Computed values

Calculations on an In atom (bonded to 5 O; 3.78 Å from the defect) at an O vacancy holding two H (charge 0; as two H on metals; the missing O was bonded to 1 In and 2 Ga; nearest metals Ga at 1.9 Å, Ga at 2.0 Å, In at 2.5 Å, In at 3.1 Å and In at 3.3 Å) in amorphous In-Ga oxide (In:Ga = 2:1) with DFT (r2SCAN) (remark: not checked against measurements; a learned potential made the glass; with the core hole its sign may differ) yield an initial-state chemical shift of the In 1s binding energy from its mean in the defect-free film of 0.27 eV and a change in the atom's initial-state In 1s binding energy on introducing the defect of 0.04 eV.